Simulation summary

HISS predicts that selenium replacing tantalum (SeTa) in Ba3SrTa2O9 [P-3m1] (1 out of 4) has a theoretical width of the largest electronic gap close to E_F of 2.578 eV, a theoretical energy of the lowest unoccupied state relative to the highest occupied state of 1.739 eV, a total spin magnetic moment of the cell of 1 μ_B and a maximum site-projected spin moment of 0.165 μ_B.
Experimentally, undoped GeO2 (rutile, P42/mnm) has a band gap of 4.68 eV. TPSSh gives palladium replacing germanium (PdGe) in α-PbO2-type germanium(IV) oxide (1 out of 8) a theoretical width of the largest electronic gap close to E_F of 2.861 eV and a theoretical energy of the lowest unoccupied state relative to the highest occupied state of 2.861 eV.
HSE12+SOC gives a 2D sheet of MoTe2 (molybdenum(IV) telluride) a theoretical width of the largest electronic gap close to E_F of 1.576 eV and a theoretical energy of the lowest unoccupied state relative to the highest occupied state of 1.576 eV.
PBEsol+D3 predicts that In2Al5P3As4 [P1] has a theoretical width of the largest electronic gap close to E_F of 1.148 eV and a theoretical energy of the lowest unoccupied state relative to the highest occupied state of 1.148 eV.